First-principles data

Task: estimate the RPBE on rescaled PBEsol geometries result for a foreign W atom on the (111) crystal face of Cu (copper) (space group #225) (W substituting for a surface-layer Cu atom at the foot of the close-packed B-type step (triangular microfacet) on unreconstructed vicinal (332), terrace width 11.7 Å, one W per 7.6 Å of step).
Answer: local magnetic moment on W 0.0 μB

Task: estimate the r²SCAN result for W interstitial migration in TiSi2 (titanium disilicide) (space group #70) (lattice constants ordered as a < b < c).
Answer: m_W at the TS 0.0 μB, saddle-point relaxation volume 24.6 Å^3, closest W-Si contact in the saddle-point configuration 2.37 angstrom and closest W-Ti contact in the saddle-point configuration 2.45 angstrom